First-principles data

At the rev-vdW-DF2 on r2SCAN+rVV10 geometries level, the reaction Si-CH3 + HCl → Si-Cl + CH4 of one molecule with one Si-CH3 bond in OSG (SiCOH) with two methyl groups per three Si atoms (modeled as Si27C18O45H54) (at one 1.83 Å bond picked for a low transition state, with the attacked Si bonded to 3 O and 1 C, and the leaving C to 3 H and 1 Si at angles of 111°, 111° and 111° to the bond) (remark: not checked against measurements; the glass is a bond-switching model) shows an energy of the molecule beside the bond before it reacts (relative to the free gas and the empty glass) of -0.15 eV.